Simulation summary

r2SCAN+SOC run on NbTiGe2 in P2/m, monoclinic, in the unit cell of HfTiGe2 finished: density of states within about 0.2 eV of the Fermi energy = 0.524 states/eV per atom, ⟨vF⟩ = 4.517 10⁵ m/s
HSE06 run on CaAg4Sb2 in R-3m, rhombohedral finished: density of states within about 0.2 eV of the Fermi energy = 0.105 states/eV per atom
HSE06 run on Zr3C in Immm, orthorhombic, in the unit cell of Ti3C finished: density of states within about 0.2 eV of the Fermi energy = 0.680 states/eV per atom, ⟨vF⟩ = 4.079 10⁵ m/s
MS2 run on Sn2C in Fm-3m, cubic finished: density of states within about 0.2 eV of the Fermi energy = 0.284 states/eV per atom, ⟨vF⟩ = 7.449 10⁵ m/s
LDA run on BaYCu2Ge2 in P-3m1, trigonal finished: density of states within about 0.2 eV of the Fermi energy = 0.412 states/eV per atom
WC run on SrNiCu2 in R3m, rhombohedral finished: density of states within about 0.2 eV of the Fermi energy = 0.476 states/eV per atom, ⟨vF⟩ = 5.229 10⁵ m/s
GGA-PBEsol run on La2NiGa in Amm2, orthorhombic finished: density of states within about 0.2 eV of the Fermi energy = 1.013 states/eV per atom, ⟨vF⟩ = 2.719 10⁵ m/s, intraband plasma frequency ωp (isotropic average) = 3.399 eV, product of resistivity and electron mean free path, averaged over directions = 14.60 10⁻¹⁶ Ω m²
LDA run on KCO3 in R-3c finished: density of states within about 0.2 eV of the Fermi energy = 1.067 states/eV per atom